crystal  space group  method  calculated E_g [eV]
tetragonal Ba2LaTaO6  I4/m  mBJ  4.89